Calculated properties

tetragonal BaTaO₂N (space group P4/mmm, No. 123), (0 0 1) facet by r2SCAN+rVV10 (remark: may be polar) => surface energy 1.50 J/m²
CsLuTe2 (space group P-3m1), (10-11) surface by r2SCAN+rVV10 (remark: may be polar) => surface energy 0.57 J/m²